Calculated properties

When the recoil ejection of GaF from the surface of amorphous InGaZnO$_{4}$ after 3.4 per nm² O-to-2 F replacements on the bare surface (kick along the outward normal to the group GaF as a whole with ligands that it shared with its neighbours, which has 2 Ga-O, 2 Ga-F and 1 F-Zn bonds to the surface and whose Ga lies 1.52 Å below the highest atom, 1.16 nm² cell at 0 K, one trajectory after a recoil of 14.89 eV, the departing fragment being the kicked atoms with any ligands that hung on them, less any that have broken away) is calculated with r²SCAN molecular dynamics (remark: a learned potential made the glass), the magnetization inside the outgoing fragment's atomic spheres at 130.69 fs is 0.00 μ_B.
We ran r²SCAN molecular dynamics on the recoil ejection of MoN from the surface of initially bare Mo(110), then modified (added N: 3.6 per nm²) (kick along the outward normal to the group MoN as a whole with ligands that it shared with its neighbours, which has 10 Mo-Mo and 2 N-Mo bonds to the surface and whose Mo lies 1.08 Å below the highest atom, 0.84 nm² cell at 0 K, one trajectory after a recoil of 10.93 eV, the departing fragment being the kicked atoms with any ligands that hung on them, less any that have broken away) and found that its magnetization inside the outgoing fragment's atomic spheres at 13.41 fs is 0.00 μ_B, its magnetization inside the outgoing fragment's atomic spheres at 26.56 fs is 0.00 μ_B, its magnetization inside the outgoing fragment's atomic spheres at 40.89 fs is 1.90 μ_B, its magnetization inside the outgoing fragment's atomic spheres at 59.49 fs is 3.57 μ_B, its magnetization inside the outgoing fragment's atomic spheres at 78.94 fs is 3.51 μ_B and its magnetization inside the outgoing fragment's atomic spheres at 101.29 fs is 3.26 μ_B.
When the recoil ejection of SO2 from the surface of single-layer MoS$_{2}$ loaded with 11.5 nm⁻² of added O (centre-of-mass kick of 2.747 eV on SO$_{2}$ along the outward normal, anchored by 2 S-O bonds, S 3.55 Å under the highest atom, 1.40 nm² cell, 0 K, one trajectory, fragment defined as the kicked atoms plus attached ligands, excluding any that came off) is calculated with r²SCAN molecular dynamics (remark: may be off, as the trajectory didn't conserve energy well), the magnetization inside the outgoing fragment's atomic spheres at 377.03 fs is 0.00 μ_B.
When the recoil ejection of TiO3 from the surface of initially bare TiN(100), then modified (N replaced by O: 8.4 per nm²) (kick along the outward normal to the group TiO3 as a whole with ligands that it shared with its neighbours, which has 2 Ti-N and 12 O-Ti bonds to the surface and whose Ti lies 0.36 Å below the highest atom, 0.71 nm² cell at 0 K, one trajectory after a recoil of 23.21 eV, the departing fragment being the kicked atoms with any ligands that hung on them, less any that have broken away) is calculated with r²SCAN molecular dynamics, the magnetization inside the outgoing fragment's atomic spheres at 80.59 fs is 0.95 μ_B, the magnetization inside the outgoing fragment's atomic spheres at 104.56 fs is 0.21 μ_B, the magnetization inside the outgoing fragment's atomic spheres at 167.63 fs is 0.09 μ_B, the magnetization inside the outgoing fragment's atomic spheres at 170.15 fs is 0.11 μ_B and the magnetization inside the outgoing fragment's atomic spheres at 199.08 fs is 0.12 μ_B.
When the recoil ejection of Zr from the surface of fluorinated (001) surface of monoclinic ZrO$_{2}$ with 7.5 bridging F per nm² (kick along the outward normal to the Zr atom, which has 4 Zr-O and 2 Zr-F bonds to the surface and lies 1.14 Å below the highest atom, 1.07 nm² cell at 0 K, one trajectory after a recoil of 13.94 eV, the departing fragment being the kicked atoms with any ligands that hung on them, less any that have broken away) is calculated with r²SCAN molecular dynamics, the magnetization inside the outgoing fragment's atomic spheres at 9.81 fs is 0.00 μ_B, the magnetization inside the outgoing fragment's atomic spheres at 21.28 fs is 0.00 μ_B, the magnetization inside the outgoing fragment's atomic spheres at 34.53 fs is 0.00 μ_B, the magnetization inside the outgoing fragment's atomic spheres at 47.63 fs is 0.00 μ_B, the magnetization inside the outgoing fragment's atomic spheres at 68.25 fs is 0.00 μ_B and the magnetization inside the outgoing fragment's atomic spheres at 98.56 fs is 0.00 μ_B.
We ran r²SCAN molecular dynamics on the recoil ejection of Al2Cl6 from the surface of (111) surface of aluminum, initially bare, with 14.5 chlorine atoms added per square nanometer (kick along the outward normal to the group Al2Cl6 as a whole, which has 1 Al-Cl bond to the surface and whose Al lies 1.21 Å below the highest atom, 0.83 nm² cell at 0 K, one trajectory after a recoil of 4.544 eV, the departing fragment being the kicked atoms with any ligands that hung on them, less any that have broken away) (remark: the fragment may still share charge with the slab where its flight was stopped) and found that its magnetization inside the outgoing fragment's atomic spheres at 31.23 fs is 0.00 μ_B, its magnetization inside the outgoing fragment's atomic spheres at 62.4 fs is 0.00 μ_B, its magnetization inside the outgoing fragment's atomic spheres at 101.36 fs is 0.00 μ_B, its magnetization inside the outgoing fragment's atomic spheres at 140.32 fs is 0.00 μ_B, its magnetization inside the outgoing fragment's atomic spheres at 179.27 fs is 0.00 μ_B and its magnetization inside the outgoing fragment's atomic spheres at 222.13 fs is 0.00 μ_B.